Q: What does r²SCAN+rVV10 give for PdBrCl (P21)?
A: The net moment is 0.0 μB/atom.

Task: estimate the PBE result for tetragonal CsNaTe (P4/nmm).
Answer: net moment 0.0 μB/atom

Q: What does r²SCAN give for Y2Fe9Al8 (R-3m)?
A: The net moment is 0.9 μB/atom.

Task: estimate the r²SCAN result for CoBeAl (I4mm) (remark: the magnetic order is undecided).
Answer: net moment 0.1 μB/atom

Q: What does PBE give for orthorhombic diruthenium phosphide (Pnma)?
A: The net moment is 0.0 μB/atom.

Q: What does PBE give for Sr2CrMoO6 (Fm-3m)?
A: The net moment is 0.2 μB/atom.

Task: estimate the r²SCAN result for Na2HgSnSe4 (Pmn21).
Answer: net moment 0.0 μB/atom

Q: What does r²SCAN give for orthorhombic CsCo₂F₇ (Pbam)?
A: The net moment is 0.0 μB/atom.

Q: What does r²SCAN give for monoclinic manganese dioxide (P2₁/c)?
A: The net moment is 0.0 μB/atom.

Q: What does r²SCAN give for cubic ZrMnNi₄ (F4̄3m)?
A: The net moment is 0.9 μB/atom.

Task: estimate the r²SCAN+rVV10 result for orthorhombic CsLiS (Cmce).
Answer: net moment 0.0 μB/atom

Q: What does r²SCAN+rVV10 give for monoclinic CoB₂O₃F₂ (Cm)?
A: The net moment is 0.0 μB/atom.

Q: What does r²SCAN give for Y3ScO6 (R-3)?
A: The net moment is 0.0 μB/atom.

Q: What does r²SCAN give for cubic LuW (Fd3̄m)?
A: The net moment is 0.0 μB/atom.

Task: estimate the r²SCAN+rVV10 result for orthorhombic FeSeI (Pmn2₁).
Answer: net moment 0.0 μB/atom

Task: estimate the r²SCAN result for monoclinic Th₄Mn₆Ge₄C₃ (C2/m).
Answer: net moment 0.0 μB/atom

Task: estimate the r²SCAN result for tetragonal Pt₅SiSb (P4/mmm).
Answer: net moment 0.0 μB/atom

Q: What does r²SCAN give for KAlICl3 (Pna21)?
A: The net moment is 0.0 μB/atom.

Task: estimate the PBE result for tetragonal TaNb₂Sn (P4₂/mmc).
Answer: net moment 0.0 μB/atom

Q: What does r²SCAN+rVV10 give for tetragonal potassium diiodoaurate (I4̄2m)?
A: The net moment is 0.0 μB/atom.

Q: What does r²SCAN give for Hf2OsIr5 (I4/mmm)?
A: The net moment is 0.0 μB/atom.

Q: What does PBE give for rhombohedral ZrBH (R3̄m)?
A: The net moment is 0.0 μB/atom.

Q: What does PBE give for tetragonal Zr₂Au (I4/mmm)?
A: The net moment is 0.0 μB/atom.

Task: estimate the r²SCAN result for monoclinic K₈LaMn (C2/m).
Answer: net moment 0.0 μB/atom